Computed values

Calculations on Te2O5 (P21) with DFT-r2SCAN yield a stiffness coefficient c11 of 191 GPa, a stiffness coefficient c12 of 68.1 GPa, a stiffness coefficient c13 of 4.5 GPa, a stiffness coefficient c22 of 135 GPa, a stiffness coefficient c23 of 5.8 GPa and a stiffness coefficient c33 of 79.4 GPa.
With r2SCAN+U and HSE06, we obtain for ErCrO4 (I4_122, tetragonal) a stiffness coefficient c11 of 249 GPa, a stiffness coefficient c12 of 70.6 GPa, a stiffness coefficient c13 of 96.6 GPa, a stiffness coefficient c33 of 335 GPa, a stiffness coefficient c44 of 54.1 GPa and a stiffness coefficient c66 of 19.7 GPa.